DFT results

[LAK on r²SCAN geometries] amorphous form of InGaZnO4, O atom (bonded to 1 In and 2 Ga; 2.37 Å from the defect) at an O vacancy holding two H (charge +2; as one H on metal and a hydroxyl; the missing O was bonded to 2 In and 1 Ga; nearest metals Ga at 1.8 Å, In at 2.1 Å, In at 3.0 Å, Ga at 3.7 Å and Ga at 3.7 Å) (remark: such values missed their lab check; a learned potential made the glass): ¹⁷O QCC (C_Q) = 5.44 MHz
[LAK on r²SCAN geometries] amorphous In-Ga-Zn oxide (In:Ga:Zn = 5:1:6), O atom (bonded to 1 Ga and 2 Zn; 2.43 Å from the defect) at an O vacancy holding one H (charge -1; as H on metal; the missing O was bonded to 1 In, 1 Ga and 2 Zn; nearest metals Zn at 1.9 Å, Ga at 1.9 Å, In at 2.2 Å, Zn at 2.3 Å and Zn at 3.4 Å) (remark: such values missed their lab check; a learned potential made the glass; it may ionize in a larger cell; metals trap two of the electrons, and in HSE06 such forms are almost never as stable as charge +1): ¹⁷O QCC (C_Q) = 3.65 MHz
[LAK on r²SCAN geometries] amorphous mixed oxide of indium, gallium and zinc in the atomic proportions 2:1:2, O atom (bonded to 3 In; 2.81 Å from the defect) at an O vacancy holding one H (charge +1; as H on metal; the missing O was bonded to 3 In and 1 Ga; nearest metals Ga at 1.9 Å, In at 2.2 Å, In at 2.4 Å, In at 2.5 Å and Ga at 3.4 Å) (remark: such values missed their lab check; a learned potential made the glass): ¹⁷O QCC (C_Q) = -3.99 MHz
[r²SCAN with semicore states] amorphous mixed oxide of indium, gallium and zinc in the atomic proportions 2:2:1, O atom (bonded to 1 In and 2 Ga at 1.84 to 2.15 Å), defect-free, melt-quenched sample 1 (remark: such values missed their lab check; a learned potential made the glass): ¹⁷O QCC (C_Q) = 6.53 MHz